When the band of the Si-O stretch of OH bonded to Si (2 modes per cell) at the reacting site before the step O-H* + O-MoO2Cl* → (O)2MoO2* + HCl (earlier: MoO2Cl2 binds at O-H and loses Cl as HCl) on Si(100)-(2×1) surface made up of H–Si–Si–OH dimers with all OH groups on one side of the row (1.2 nm² per periodic cell) is calculated with r2SCAN+rVV10, the lowest harmonic frequency in the band is 809 cm^-1 and the highest harmonic frequency in the band is 836 cm^-1.
When the band of the rock of NH2 bonded to Si (3 modes per cell) at the reacting site before the step N-H* + RuCp2 → N-Ru(C5H5)* + CpH on β-Si3N4(0001) with 6.0 NH2 and 6.0 NH per nm² (1.5 nm² cell) is calculated with r2SCAN+rVV10 (remark: such values missed their lab check in r2SCAN+rVV10), the lowest harmonic frequency in the band is 874 cm^-1 and the highest harmonic frequency in the band is 909 cm^-1.
We ran r2SCAN+rVV10 on the band of the bend of CH bonded to two C and Co (mixed with the C-C stretch of CH bonded to two C and Co; the 3rd highest in wavenumber of 6 such; 2 modes per cell) at the reacting site after the step CoCp(CO)2 → Co(C5H5)(CO)* + CO* on bare Ru(0001) (1.0 nm² cell) (remark: such values missed their lab check in r2SCAN+rVV10; the product may have lower forms) and found that its lowest harmonic frequency in the band is 1063 cm^-1 and its highest harmonic frequency in the band is 1070 cm^-1.
When the band of the bend of OH bonded to Si (the lower in wavenumber of 2 such; 3 modes per cell) on α-quartz SiO2(0001) (9.7 geminal silanols nm⁻²) (1.4 nm² per periodic cell) is calculated with r2SCAN+rVV10 (remark: such values missed their lab check in r2SCAN+rVV10), the lowest harmonic frequency in the band is 1003 cm^-1 and the highest harmonic frequency in the band is 1016 cm^-1.
When the band of the rock of CH3 bonded to Pt (mixed with the bend of CH bonded to two C and Pt; 6 modes per cell) at the reacting site after the step Pt(MeCp)Me3 → C9H15Pt* + H* (Pt(MeCp)Me3 dissociates at a C-H bond of the ring's methyl) on p(2×2)-O on Ir(111) at a quarter monolayer in fcc hollows (1.0 nm² per periodic cell) is calculated with r2SCAN+rVV10 (remark: such values missed their lab check in r2SCAN+rVV10; the product may have lower forms), the lowest harmonic frequency in the band is 828 cm^-1 and the highest harmonic frequency in the band is 882 cm^-1.